{"formula": "orthorhombic Re4SiTi3", "sg": "Pmmm", "xc": "PET-OMat-S (machine-learned potential)", "minimum optical phonon frequency ω_min at the Γ point (imaginary modes negative) [cm^-1]": 79.14}
{"formula": "tetragonal CoGe6La", "sg": "P4/mmm", "xc": "PET-OMat-S (machine-learned potential)", "remark": "doubtful: the cell is unstable against strain in DFT", "arithmetic mean of the Voigt and Reuss shear moduli [GPa]": 8.03, "Young's modulus E in the Hill approximation [GPa]": 23.26, "elastic constant C11 [GPa]": 89.07, "elastic constant C12 [GPa]": 66.29, "elastic constant C13 [GPa]": 74.10, "elastic constant C33 [GPa]": 78.51}
{"formula": "orthorhombic B2CaS4", "sg": "Cccm", "xc": "DFT-r2SCAN", "bulk modulus B0 [GPa]": 54}
{"formula": "Mn2AlZn", "sg": "P4/mmm", "xc": "DFT-PBEsol", "length of lattice vector a [Å]": 4.150, "c [Å]": 2.909, "density [g/cm3]": 6.703, "mean NN distance [Å]": 2.534}